Relaxed structures from a DFT study of these cases:
- the reaction LaCl3(py)* + pyridine(g) → LaCl3(py)2* (py = pyridine) at a top La atom (originally bonded to 6 O) on bare hexagonal La2O3(0001)
- the reaction LaCl3(py)2* + 3 H* (on O) → La vacancy holding 3 H + LaCl3(py)2(g) (py = pyridine) at a top La atom (originally bonded to 6 O) on bare hexagonal La2O3(0001)
- the reaction La* + 3 HCl(g) + 2 pyridine(g) → La vacancy holding 3 H + LaCl3(py)2(g) (py = pyridine) at a top La atom (originally bonded to 6 O) on bare hexagonal La2O3(0001)
- the etch reaction 1/2 La2O3(s) + 3 HCl(g) + 2 pyridine(g) → LaCl3(py)2(g) + 1.5 H2O(g) (py = pyridine) of bulk La2O3 (P-3m1)
- a top La atom (originally bonded to 6 O) carrying 3 Cl and 1 py (the surface has 3 H on its O atoms; py = pyridine) on bare hexagonal La2O3(0001)
- a top La atom (originally bonded to 6 O) carrying 3 Cl and 2 py (the surface has 3 H on its O atoms; py = pyridine) on bare hexagonal La2O3(0001)

They can include metastable forms and reference structures, such as a clean host or a free molecule. Learned potentials proposed many of the starting structures, and made any amorphous part.

A slab (C10Cl3H13La36N2O54), relaxed in r2SCAN+rVV10 with the first 45 atoms held:
118
Lattice="11.7859 0 0 -5.893 10.2069 0 0 0 30" pbc="T T F"
O 1.963 1.134 6
O 5.891 1.134 6
O 9.82 1.134 6
O -0.001 4.536 6
O 3.927 4.536 6
O 7.856 4.536 6
O -1.966 7.938 6
O 1.963 7.938 6
O 5.891 7.938 6
La -0.001 2.267 6.603
La 3.928 2.267 6.603
La 7.856 2.267 6.603
La -1.965 5.67 6.603
La 1.963 5.67 6.603
La 5.892 5.67 6.603
La -3.93 9.072 6.603
La -0.001 9.072 6.603
La 3.928 9.072 6.603
O 3.926 0 8.106
O 7.855 0 8.106
O 11.784 0 8.106
O 1.962 3.402 8.106
O 5.891 3.402 8.106
O 9.819 3.402 8.106
O -0.002 6.805 8.106
O 3.926 6.805 8.106
O 7.855 6.805 8.106
La 1.96 1.131 9.585
La 5.888 1.131 9.585
La 9.817 1.131 9.585
La -0.005 4.533 9.585
La 3.924 4.533 9.585
La 7.853 4.533 9.585
La -1.969 7.936 9.585
La 1.96 7.936 9.585
La 5.888 7.936 9.585
O -0.004 2.265 10.241
O 3.924 2.265 10.241
O 7.853 2.265 10.241
O -1.968 5.668 10.241
O 1.96 5.668 10.241
O 5.889 5.668 10.241
O -3.933 9.07 10.241
O -0.004 9.07 10.241
O 3.924 9.07 10.241
O 5.885 1.066 11.987
O 1.948 1.164 12.024
O -0.012 4.494 12.003
O 3.91 4.539 12.046
O -1.926 7.985 11.978
O 9.855 1.118 12.069
O 7.807 4.56 12.103
O 5.888 7.919 12.099
O 1.957 7.953 12.053
La 0.009 2.275 12.686
La 3.954 2.257 12.684
La 7.811 2.272 12.674
La 5.847 5.642 12.719
La -1.958 5.71 12.655
La 1.901 5.674 12.704
La 0.006 9.04 12.725
La -3.898 9.096 12.695
La 3.924 9.069 12.721
O 3.871 6.668 13.946
O 7.932 0.22 14.029
O 5.83 3.067 14.131
O -0.27 6.599 14.062
O 1.997 3.399 14.221
O -1.99 3.459 14.21
O 3.862 0.054 14.317
O -3.63 7.237 14.319
O -5.648 10.13 14.333
H 3.605 7.32 14.643
H 1.696 9.754 14.687
O 6.046 5.64 15.364
La 8.039 4.464 15.607
La 0.007 4.606 15.64
O 3.783 8.748 15.564
O 0.538 9.026 15.639
La 1.997 1.241 15.684
La 3.928 4.576 15.702
La -1.757 7.927 15.655
La 6.016 7.933 15.688
La 9.857 1.104 15.765
La 5.817 1.212 15.804
O 1.989 5.809 16.138
O -0.002 2.298 16.204
O 7.876 2.27 16.26
O -1.939 5.694 16.343
O 3.885 2.415 16.392
O -3.947 9.091 16.751
La 2.09 7.934 17.022
H -3.573 9.2 17.636
Cl 4.626 6.501 17.974
Cl -1.22 9.724 18.078
H 1.396 4.385 18.23
Cl 9.57 0.089 18.359
N 0.143 5.967 18.642
C 0.438 4.66 18.671
H -0.138 2.641 19.132
C -0.404 3.688 19.194
C -1 6.345 19.225
H -1.21 7.41 19.212
C -1.605 4.093 19.763
C -1.892 5.45 19.801
N 1.91 8.049 19.818
H 0.995 9.894 19.8
H 2.821 6.217 20.041
H 9.491 3.359 20.16
H -2.809 5.819 20.245
C 1.295 9.065 20.429
C 2.31 7.017 20.566
C 1.032 9.078 21.791
C 2.103 6.95 21.935
H 0.515 9.921 22.231
H 2.452 6.09 22.492
C 1.441 7.999 22.56
H 1.253 7.976 23.626
